{"compound": "Heusler VCo2Si", "method": "DFT (PBE)", "formation energy per atom [eV per atom]": -0.44}
{"compound": "Sn6C5", "space_group": "C2/m", "method": "vdW-DF-cx", "calculated bandgap energy [eV]": 0.00}
{"compound": "SnSi4C5", "space_group": "P3m1", "method": "SevenNet-l3i5 (machine-learned potential)", "elastic stiffness constant C44 [GPa]": 94.43, "ν_VRH": 0.271, "calculated Vickers hardness (empirical relation) [GPa]": 16.63, "longitudinal sound speed in the polycrystalline material [km s⁻¹]": 9.174, "S-wave velocity of the polycrystalline material [km s⁻¹]": 5.141, "elastic Debye temperature θ_D [K]": 752.5}
{"compound": "Mg1 Ni3 O8 Zn3", "space_group": "R-3m", "method": "PBE+U", "magnetization M [μB/atom]": 0.27}
{"compound": "Sn7Ge2Si7", "space_group": "P3m1", "system": "at 1 GPa", "method": "DFT (PBEsol)", "cell volume per atom [Å³/atom]": 25.7}
{"compound": "Sn3SiGe4", "space_group": "P3m1", "system": "-0.5% biaxial strain in the (11-20) plane", "method": "DFT (PBE)", "lattice strain perpendicular to the (11-20) planes [%]": 0.868}
{"compound": "Mo2 Pt1 Rh1", "space_group": "Pmm2", "method": "DFT (PBEsol)", "density of states within about 0.2 eV of the Fermi energy [states/eV per atom]": 0.863}
{"compound": "Bi2 Fe1 O6 Ru1", "space_group": "R3", "system": "uniaxially strained by +1.6% along [0001], zero transverse strain", "method": "DFT (PBEsol)", "remark": "doubtful", "energy difference ΔE with respect to the unstrained lattice [meV/atom]": 0.651, "σ (uniaxial, tension positive) [GPa]": 1.554}
{"compound": "Ge2 Si1", "space_group": "C2/m", "method": "DFT-LDA", "remark": "without LO-TO splitting", "top zone-centre optical mode [cm⁻¹]": 472}
{"compound": "As2 C1 Ca3 V1", "space_group": "P-6m2", "method": "r2SCAN meta-GGA", "density of states within about 0.2 eV of the Fermi energy [states/eV per atom]": 0.489, "spin polarization around the Fermi energy [%]": 25.37, "maximum spin magnetic moment on a single atom [Bohr magnetons]": 2.002}
{"compound": "Mo1 W3", "space_group": "P2/m", "method": "DFT (PBE)", "density of states within about 0.2 eV of the Fermi energy [states/eV per atom]": 0.469, "mean magnitude of the group velocity on the Fermi surface [10⁵ m/s]": 7.565}
{"compound": "As2 Bi1 O8 Sb1", "space_group": "Pm", "system": "+2% uniaxial strain parallel to [001]", "method": "rVV10", "d_max from O to its first coordination shell [Å]": 1.753, "average Poisson strain [%]": -0.444}
{"compound": "Co2 Ni1 Pt1", "space_group": "Cmmm", "method": "MACE-MPA-0 (machine-learned potential)", "remark": "without LO-TO splitting", "top zone-centre optical mode [cm⁻¹]": 250}
{"compound": "NiZnIn2", "space_group": "P-3m1", "method": "PET-OMat-S (machine-learned potential)", "Hill shear modulus [GPa]": 18.90, "aggregate Young's modulus Y (VRH) [GPa]": 51.48, "elastic stiffness constant C11 [GPa]": 90.05, "elastic stiffness constant C12 [GPa]": 45.15, "elastic stiffness constant C13 [GPa]": 40.80, "elastic stiffness constant C33 [GPa]": 130.3}
{"compound": "CaCl2-type CaBr2", "space_group": "Pnnm", "system": "-2.4% (100) biaxial strain", "method": "B3LYP", "calculated bandgap energy [eV]": 6.18}
{"compound": "Cl6 Cs2 La1 Li1", "space_group": "P4/mmm", "system": "ordered, space group P4/mmm, 33% unlike pairs", "method": "CHGNet 0.3.0 (machine-learned potential)", "cell volume per atom [Å³/atom]": 37.9}
{"compound": "Ga1 Se1", "system": "atomically thin sheet", "method": "PBE+D3", "remark": "without LO-TO splitting", "top zone-centre optical mode [cm⁻¹]": 305}
{"compound": "PbSrTi2O6", "space_group": "Amm2", "method": "HSE06 hybrid DFT", "calculated bandgap energy [eV]": 3.84, "measured": "Pb0.5Sr0.5TiO3 (alloy): optical gap 3.55 eV (film)"}
{"compound": "Mo1 Se4 W1", "system": "atomically thin sheet", "method": "optB88-vdW", "lowest ω_opt(Γ) (< 0 if imaginary) [cm⁻¹]": 99.30}
{"compound": "BaHfO2F2", "space_group": "R3m", "method": "WC", "cell volume per atom [Å³/atom]": 14.3}
{"compound": "C2 In2 Sr3 Ti3", "space_group": "P-4m2", "system": "fixed Sr3Hf3In2C2 cell", "method": "rSCAN", "density of states within about 0.2 eV of the Fermi energy [states/eV per atom]": 0.587}
{"compound": "Li6BiSbO8", "space_group": "P2", "method": "MACE-MPA-0 (machine-learned potential)", "formation energy per atom [eV per atom]": -1.84}
{"compound": "Ba1 Hf1 O6 Sr1 Ti1", "space_group": "F-43m", "method": "LDA (VWN)", "calculated bandgap energy [eV]": 2.41}
{"compound": "Hf1 O5 W1", "space_group": "Pmn2_1", "method": "HSE06@PBE", "calculated bandgap energy [eV]": 2.59}